First-principles data

## ScSiO (C2/m), on the lattice of LaSiO
hybrid DFT (HSE06) results
remark: doubtful
theoretical lowest direct bandgap: 0.646 eV

## RbMg<sub>4</sub>Bi<sub>3</sub> (P4/mmm)
DFT-PBEsol results
electron band mass: 0.36 m_e

## Sr<sub>2</sub>Pd<sub>3</sub>Sb<sub>4</sub> (P-4m2)
DFT-PBEsol results
E<sub>f</sub>: -0.73 eV per atom

## CaGa4O7 (C2/c), +1.6% uniaxial strain along [100]
DFT-PBEsol results
electron band mass: 0.35 m_e

## CaZnO<sub>2</sub> (Pmmn), biaxial ε<sub>∥</sub> = +1.2%, (001) plane
rigid-ion Morse (force field) results
atomic volume: 11.6 A^3/atom

## InAlO2 (Cm)
hybrid DFT (HSE06) results
mean O-site bond distance (CN = 2): 1.773 Å

## VIn<sub>2</sub>AlO<sub>6</sub> (R3)
AM05 results
D(E) averaged from about 0.2 eV below to about 0.2 eV above E<sub>F</sub>: 0.576 states/eV per atom
spin polarisation near the Fermi level: 99.10 %
highest spin moment of any atom: 1.789 μB

## HfRh5 (Cmmm)
r2SCAN-L results
remark: doubtful: it includes the strain energy of another functional's geometry
E<sub>f</sub>: -0.46 eV per atom

## Ge<sub>4</sub>Si<sub>7</sub>C (P3m1)
r2SCAN+SOC results
atomic volume: 19.3 A^3/atom

## SbIn<sub>3</sub>Te<sub>6</sub> (P2<sub>1</sub>/m)
SevenNet-l3i5+D3(BJ) (machine-learned potential) results
bulk modulus B: 25 GPa

## Tl<sub>2</sub>LiMnH<sub>6</sub> (P-3m1), at a pressure of 4 GPa
DFT (LDA) results
atomic volume: 9.5 A^3/atom

## Mn<sub>2</sub>RuGa (P4/mmm)
DFT-PBEsol results
magnetic moment: 0.00 μB/atom
observed: Mn2RuGa (C1b, F-43m): saturation moment per atom = 0.1 μB (cubic film)